Computed values

Sn$_{4}$S$_{6}$SeTe (No. 160)
functional: rev-vdW-DF2
remark: doubtful: it includes the strain energy of another functional's geometry
formation energy per atom: -0.44 eV/atom

Zn$_{3}$Sc$_{6}$CdMg$_{2}$ (No. 65)
functional: DFT (PBEsol)
formation energy per atom: -0.26 eV/atom